Calculated properties

Task: estimate the ωB97X-D3(BJ) result for gaseous CF3CH2CHF2⁻ (doublet, rearranged, anion of: 1,1,1,3,3-pentafluoropropane) (remark: the ion is at best metastable).
Answer: lowest Hirshfeld partial charge on any F atom -0.36 e, max. Hirshfeld charge on one F atom -0.12 e, lowest spin population on an individual fluorine atom from Hirshfeld analysis 0.00 and highest Hirshfeld atomic spin density on any F atom 0.08

Q: What does DFT-r2SCAN give for a Ga atom (bonded to 5 O; 3.41 Å from the defect) at interstitial H (charge -1; as a hydroxyl; nearest metals Zn at 2.7 Å, Ga at 2.7 Å, Zn at 2.7 Å, In at 2.8 Å and In at 3.0 Å) in amorphous In-Ga-Zn oxide (In:Ga:Zn = 4:2:3) (remark: such values missed their lab check; a learned potential made the glass; metals trap two of the electrons, and in HSE06 such forms are almost never as stable as charge +1; includes a lasting rearrangement of the glass)?
A: The gallium-71 quadrupolar coupling C_Q is 19.8 MHz and the quadrupole asymmetry parameter η is 0.45.

Task: estimate the transition-state theory on r²SCAN+rVV10 result for tricarbonyl(2,3-dimethylbutadiene)ruthenium adsorbed on methyl-functionalized amorphous SiO2 (model of SiOCH) with 2.8 Si-CH3/nm² and 1.4 OH/nm² (A = 1.45 nm² per cell) (remark: not checked against measurements; one patch of a glass that a learned potential made; the slab may have a lower form).
Answer: common logarithm of k_des in s⁻¹ for the molecularly adsorbed species leaving intact at 150 °C 11.8

Q: What does DFT-r2SCAN give for Cl at the Mo/TaN coincidence phase boundary, (110) plane of Mo against the Ta-terminated (0001) plane of WC-type TaN (solute on an Mo site 0.9 Å from the interface, one per 1.05 nm², 15:14 cell match, 0.4° rotation, TaN strain 1.4% and -0.7%) (remark: not checked against measurements; an idealized interface, with no sites tried inside the TaN)?
A: The E_seg relative to a substitutional site in bulk Mo (negative if bound) is -0.48 eV.